[MS0] ordered Cd0.125Zn0.875O (space group P3m1, no. 156), neutral zinc-site vacancy (VZn) (site 6 of 7), 64-atom cell, from the pure elements (remark: doubtful: it includes the strain energy of another functional's geometry): E_f = 5.29 eV
[SevenNet-0 (machine-learned potential)] Sc3AgIn2 (space group P4/mmm), neutral Ag vacancy, 24-atom cell, from the pure elements: E_f = 1.16 eV
[HSE06] Ta8W (space group I4/mmm, no. 139), neutral interstitial oxygen (O_i), 27-atom cell, W-rich (remark: doubtful: it includes the strain energy of another functional's geometry): E_f = -3.21 eV
[rVV10] TiSn3NbS10 (space group P3m1), neutral Ti-on-Sn antisite (site 2 of 3), 45-atom cell, from the pure elements: E_f = -2.40 eV